First-principles data

formula & case & method & remark & screening component of the substrate-referenced oxygen 1s binding-energy shift [eV] \\
\hline
hydroxylated wurtzite ZnO(0001), with 5.6 bridging OH per nm² & O atom (bonded to C, and to Zn of the surface; accepting an H bond from O; one of 2 alike) of intact adsorbed CO2, coverage 0.92 per nm² & r2SCAN ΔSCF on r2SCAN+rVV10 geometries & the slab has an unscreened polarization field; a bond of the surface opens & 1.28 \\